[r2SCAN molecular dynamics] initially bare Cu(111), then modified (added Cl: 4.6 per nm²), recoil ejection of CuCl from the surface, kick along the outward normal to the group CuCl as a whole with ligands that it shared with its neighbours, which has 9 Cu-Cu and 2 Cl-Cu bonds to the surface and whose Cu lies 1.82 Å below the highest atom, 0.66 nm² cell at 0 K, one trajectory after a recoil of 5.135 eV: backward pull on the CuCl unit 16.71 fs into the trajectory = 1.65 eV/Å, backward pull on the CuCl unit 34.4 fs into the trajectory = 1.69 eV/Å, backward pull on the CuCl unit 56.17 fs into the trajectory = 1.61 eV/Å, backward pull on the CuCl unit 79.01 fs into the trajectory = 1.45 eV/Å, backward pull on the CuCl unit 106.93 fs into the trajectory = 1.27 eV/Å, backward pull on the CuCl unit 142.66 fs into the trajectory = 0.79 eV/Å